Simulation summary

The ligand transfer F* + HCl → Cl* + HF, which hands Cl to the added Zr atom (originally bonded to 6 F) on β-ZrF4(100) bearing one additional ZrF4 unit (in-plane supercell area: 1.54 nm2) was studied in r²SCAN+rVV10 (remark: this method missed its lab check on barriers; the saddle may be that of another motion), where its activation barrier (from the adsorbed state) equals 0.22 eV, its transition-state energy (relative to the separated reactants) equals -0.36 eV, its reverse barrier (from the adsorbed products) equals 0.44 eV and its overall barrier (largest rise from any state to a later one, desorption included) equals 1.18 eV.
The reaction O-H* + SiMe3(NMe2) → O-SiMe3* + HNMe2 (first ligand exchange) on OH/H-terminated Ge(100)-(2×1), one of each per dimer, with all OH groups on the same side of the dimer row (1.28 nm² simulation cell) was studied in ωB97M-V//r²SCAN+rVV10 (remark: r2SCAN+rVV10 missed its lab check on barriers), where its activation barrier (from the adsorbed state) equals 0.70 eV, its transition-state energy (relative to the separated reactants) equals -0.09 eV, its reverse barrier (from the adsorbed products) equals 1.20 eV and its overall barrier (largest rise from any state to a later one, desorption included) equals 0.70 eV.
The reaction N-H* + Mo(NtBu)2(NMe2)2 → N-Mo(NtBu)(NHtBu)(NMe2)2* (Mo(NtBu)2(NMe2)2 = bis(tert-butylimido)bis(dimethylamido)molybdenum) on a-Si3N4 slab terminated by NH2 (4.3 nm⁻²) and NH (4.3 nm⁻²) (2.33 nm² periodic slab model) was studied in rev-vdW-DF2//r²SCAN+rVV10 (remark: r2SCAN+rVV10 missed its lab check on barriers; a lower path may exist; its edge-sharing tetrahedra may be unusually reactive; one patch of a glass that a learned potential made; the slab has a lower form), where its activation barrier (from the adsorbed state) equals 1.44 eV and its transition-state energy (relative to the separated reactants) equals 0.51 eV.
Within rev-vdW-DF2//r²SCAN+rVV10, the etch step (*O)SiF3 + HF(g) → *OH + SiF4(g) (HF breaking the last Si-O back bond, with a neighbouring group of the surface as the proton's relay; once the site has reacted with 2 HF) on amorphous SiO2 with a free OH density of 1.4 nm⁻² (Si center with bond distances of 1.56, 1.57 and 1.58 Å to F and 1.59 Å to O before reaction, 1.59 Å bond cleaved, 1.45 nm² simulation cell) (remark: r2SCAN+rVV10 missed its lab check on barriers; a lower path may exist; one patch of a glass that a learned potential made; one site of one small amorphous model; the surface is metastable, as it has a lower form) is found to have an activation barrier (from the adsorbed state) of 1.82 eV, a transition-state energy (relative to the separated reactants) of 1.39 eV and a reverse barrier (from the adsorbed products) of 1.65 eV.
The reaction N-H* + N-AlCl2* → (N)2AlCl* + HCl (later ligand exchange; following N-H* + AlCl3 → N-AlCl2* + HCl; the grafted Al is bonded to one N and two NH2 of the surface) on AlN(10-10), with one NH2 on each top Al and one H on each top N (0.93 nm² cell) was studied in RPBE//r²SCAN+rVV10 (remark: r2SCAN+rVV10 missed its lab check on barriers; may be largely strain; other bonds change too; the saddle may be that of another motion), where its activation barrier equals 1.70 eV, its reverse barrier (from the adsorbed products) equals 0.36 eV and its overall barrier (largest rise from any state to a later one, desorption included) equals 2.25 eV.
The reaction SiH4(g) → SiH3* + H* (dissociative adsorption) at the two atoms of one dimer (bare Si and bare Si) on clean Si(001)-2×1 with a single Sn atom at the nearest non-bonded equivalent surface site (2.36 nm² simulation cell) was studied in RPBE//r²SCAN+rVV10 (remark: r2SCAN+rVV10 missed its lab check on barriers), where its activation barrier (from the adsorbed state) equals 0.29 eV, its transition-state energy (relative to the separated reactants) equals 0.35 eV, its reverse barrier equals 1.98 eV and its overall barrier (largest rise from any state to a later one) equals 0.35 eV.
The reaction AlCH3(g) + H* → AlH(CH3)* (insertion in a surface bond) at a surface C atom on H-terminated 4H-SiC(000-1) (0.98 nm² simulation cell) was studied in ωB97M-V//r²SCAN+rVV10 with a CCSD(T) cluster correction (remark: not checked against measurements), where its activation barrier (from the adsorbed state) equals 1.97 eV, its transition-state energy (relative to the separated reactants) equals 1.69 eV, its reverse barrier equals 3.40 eV and its overall barrier (largest rise from any state to a later one) equals 1.97 eV.
Within r²SCAN+rVV10, the etch step *HfF2 + HCl(g) → *HfF2-Cl + H (on 1 O) (HCl splitting its H-Cl bond) on fluorinated monoclinic HfO2(001), with 7.6 bridging F per nm² (1.06 nm² cell) (remark: not checked against measurements; no saddle was found; the surface is metastable, as it has a lower form) is found to have an activation barrier (from the start of the path) of 0.00 eV.
The reaction Si-H* + MoO2Cl2 → Si-(MoO2Cl2·H)* on H-terminated Si(110) (one H per top-layer Si atom) (1.25 nm² periodic slab model) was studied in rev-vdW-DF2//r²SCAN+rVV10 (remark: r2SCAN+rVV10 missed its lab check on barriers), where its activation barrier (from the adsorbed state) equals 0.80 eV and its transition-state energy (relative to the separated reactants) equals 0.48 eV.
Within rev-vdW-DF2//r²SCAN+rVV10, the reaction O-H* + O-AlCl2* → (O)2AlCl* + HCl (later ligand exchange; following O-H* + AlCl3 → O-AlCl2* + HCl; the grafted Al is bonded to one O and one OH of the surface) on a-InGaZnO4 surface, OH coverage 6.9 nm⁻² (1.16 nm² simulation cell) (remark: r2SCAN+rVV10 missed its lab check on barriers; may be largely strain; one patch of a glass that a learned potential made; the products lie above the transition state; the saddle covers only part of the step) is found to have an activation barrier of 1.03 eV.
Within r²SCAN on r²SCAN+rVV10 geometries, the reaction Si-O + NH3 → Si-NH2 + H-O of one molecule with one Si-O bond in Al2SiO5 in the amorphous state (3 typical bonds, averaged) (remark: barely checked against measurements; a learned potential made the glass; probably about 0.2 eV too low, to judge by coupled cluster on molecules; the search is unsure in glasses with a metal; at some sites the attacked bond doesn't fully break; includes the molecule's move from another atom, where it may react more easily; at some sites a higher saddle may lie on the way) is found to have an activation barrier (from the molecule's lowest state beside the bond) of 2.54 eV.
Within optB88-vdW//r²SCAN+rVV10, the reaction CH3O3S* + H2 → MeSO3H + H* at a full inhibitor layer of methanesulfonic acid (bound by MeSO3H → CH3SO3* + ½ H2; 5.4 per nm²) on clean (111) surface of copper (1.48 nm² periodic slab model) (remark: r2SCAN+rVV10 missed its lab check on layers' densities and losses) is found to have an activation barrier (from the adsorbed state) of 0.57 eV, a transition-state energy (relative to the separated reactants) of 0.71 eV, a reaction energy (from the separated reactants to the adsorbed products) of -0.29 eV, a reaction energy (from the separated reactants to the separated products) of 0.70 eV and a desorption energy of the gaseous product of 1.00 eV.
The reaction Hf(OiPr)4 → Hf(OiPr)3* + OiPr* (Hf(OiPr)4 = tetraisopropoxohafnium) on amorphous Al2O3 with 7.2×10¹⁴ OH/cm² (2.22 nm² periodic slab model) was studied in rev-vdW-DF2//r²SCAN+rVV10 (remark: r2SCAN+rVV10 missed its lab check on barriers; a higher saddle may lie on the way; an unconfirmed saddle; includes a surface proton's move; one patch of a glass that a learned potential made; other bonds change too; the saddle may be that of another motion; the slab has a lower form), where its activation barrier (from the adsorbed state) equals 0.16 eV.
Within RPBE//r²SCAN+rVV10, the etch step NF3(g) → F (on 1 Ti) + NF2 (on 1 Ti) (NF3 breaking its N-F bond) on bare TiC(100) (1.21 nm² cell) (remark: not checked against measurements; a structure isn't fully relaxed; the path was followed in a higher electronic state) is found to have an activation barrier (from the adsorbed state) of 0.10 eV, a transition-state energy (relative to the separated reactants) of 0.27 eV, a reverse barrier of 1.60 eV and an overall barrier (largest rise from any state to a later one) of 0.27 eV.
The reaction HfCp2Cl2 → C10H9Cl2Hf* + H* (by C-H scission; HfCp2Cl2 = dichlorobis(cyclopentadienyl)hafnium) on clean (0001) surface of ruthenium (1.01 nm² periodic slab model) was studied in r²SCAN+rVV10 (remark: this method missed its lab check on barriers; a higher saddle may lie on the way; a lower path may exist; other bonds change too), where its activation barrier (from the adsorbed state) equals 0.02 eV, its transition-state energy (relative to the separated reactants) equals -2.10 eV and its largest barrier from a minimum on the path itself equals 0.18 eV.
Within r²SCAN+rVV10, the reaction MoOF4 → MoOF3* + F* on hydroxylated monoclinic ZrO2 (-111) surface with a bridging OH density of 4.5 nm⁻² (1.33 nm² periodic slab model) (remark: this method missed its lab check on barriers; includes a rearrangement of the surface) is found to have an activation barrier (from the adsorbed state) of 1.44 eV.
Within optB88-vdW//r²SCAN+rVV10, the reaction Mo(PhEt)2 → C16H19Mo* + H* (by C-H scission; Mo(PhEt)2 = bis(ethylbenzene)molybdenum) at a full inhibitor layer of 3-hexyne (bound by hexyne → C6H9* + ½ H2; 3.4 per nm²), less one molecule per cell, on clean (110) surface of tungsten (1.48 nm² periodic slab model) (remark: not checked against measurements) is found to have an activation barrier (from the adsorbed state) of 1.07 eV.
Within rev-vdW-DF2//r²SCAN+rVV10, the reaction OH* + CF3COOH → O2CCF3* + H2O (surface group's replacement) on hydroxylated MgO(111) bearing 13.1 bridging OH groups per nm² (0.91 nm² simulation cell) (remark: not checked against measurements; a barrierless path may exist; a higher saddle may lie on the way; a lower path may exist; the saddle covers only a later part of the step; the saddle may be that of another motion) is found to have an activation barrier (from the start of the path) of 0.85 eV, a transition-state energy (relative to the separated reactants) of -0.33 eV and a reverse barrier (from an intermediate) of 0.88 eV.
The reaction Ru(chd)(CO)3 → Ru(chd)(CO)2* + CO* (Ru(chd)(CO)3 = tricarbonyl(1,3-cyclohexadiene)ruthenium) on clean (100)-oriented TiN surface (1.16 nm² periodic slab model) was studied in rev-vdW-DF2//r²SCAN+rVV10 (remark: r2SCAN+rVV10 missed its lab check on barriers), where its activation barrier (from the adsorbed state) equals 0.64 eV and its transition-state energy (relative to the separated reactants) equals -0.46 eV.
The reaction AsH3(g) → AsH2* + H* (dissociative adsorption) at neighbouring atoms of two dimers in one row (bare Ge and bare Ge) on clean Si(001)-2x1 (2.36 nm² simulation cell) was studied in rev-vdW-DF2//r²SCAN+rVV10 (remark: r2SCAN+rVV10 missed its lab check on barriers; a state with two lone dangling bonds may have a lower, spin-polarized form), where its activation barrier (from the adsorbed state) equals 0.45 eV, its transition-state energy (relative to the separated reactants) equals -0.25 eV and its reverse barrier equals 0.99 eV.
Within RPBE//r²SCAN+rVV10, the reaction O-H* + AlMe2Cl → O-AlMeCl* + CH4 (first ligand exchange) on a-Ta2O5 surface, OH coverage 4.7 nm⁻² (1.27 nm² simulation cell) (remark: r2SCAN+rVV10 missed its lab check on barriers; one patch of a glass that a learned potential made; other bonds change too) is found to have an activation barrier (from the adsorbed state) of 0.71 eV.
Within ωB97M-V//r²SCAN+rVV10, the reaction Ru(tmm)(CO)3 → C7H5O3Ru* + H* (by C-H scission; Ru(tmm)(CO)3 = tricarbonyl(trimethylenemethane)ruthenium) on amorphous WO3 with 4.1 OH per nm² (a model of tungsten's native oxide) (1.46 nm² cell) (remark: r2SCAN+rVV10 missed its lab check on barriers; one patch of a glass that a learned potential made) is found to have an activation barrier (from the adsorbed state) of 2.08 eV and a transition-state energy (relative to the separated reactants) of 1.34 eV.
The reaction PhNMe2 → C8H10N* + H* (by C-H scission; PhNMe2 = N,N-dimethylaniline) on clean (110) surface of molybdenum (1.12 nm² periodic slab model) was studied in optB88-vdW//r²SCAN+rVV10 (remark: r2SCAN+rVV10 missed its lab check on barriers), where its activation barrier (from the adsorbed state) equals 1.00 eV and its transition-state energy (relative to the separated reactants) equals -2.04 eV.
The ligand transfer F* + AlCl(CH3)2 → CH3* + AlFCl(CH3), which hands CH3 to a top Li atom (originally bonded to 5 F) on LiF(100) (1.18 nm² cell) was studied in rev-vdW-DF2//r²SCAN+rVV10 (remark: r2SCAN+rVV10 missed its lab check on barriers; a higher saddle may lie on the way; a lower path may exist), where its activation barrier (from the adsorbed state) equals 2.14 eV, its transition-state energy (relative to the separated reactants) equals 0.95 eV, its reverse barrier (from the adsorbed products) equals 0.65 eV and its overall barrier (largest rise from any state to a later one, desorption included) equals 2.83 eV.